calcium aluminum tantalum oxide Ca2AlTaO6 (space group P4/mmm) by PBE -> volume 11.8 Å³ per atom